Calculated properties

## Pt₂CuAl₆ (space group P-3m1, no. 164)
optB88-vdW results
volume: 17.2 Å³/atom

## Zr2TiS3H3Br3 (space group Cm)
HSE06+D3 results
calculated band gap: 2.32 eV